DFT results

cyclo[CH<sub>2</sub>CH<sub>2</sub>CH<sub>2</sub>CH<sub>2</sub>CH<sub>2</sub>]* + * → cyclo[CH<sub>2</sub>CH<sub>2</sub>CH<sub>2</sub>CH<sub>2</sub>CH]* + H* over Rh(100); r²SCAN+rVV10//rev-vdW-DF2 (remark: not checked against measurements); energy of reaction with all species adsorbed separately: -0.23 eV
the reaction N2H4* → 2 NH2* on Ir(111) precovered with 7.8 Cl per nm², 1.03 nm² cell; rev-vdW-DF2 (remark: not checked against measurements; the layer rearranges into a higher form than its reference, and a lower one may exist; the search may have missed a lower arrangement of the layer); energy of reaction with all species adsorbed separately: 0.36 eV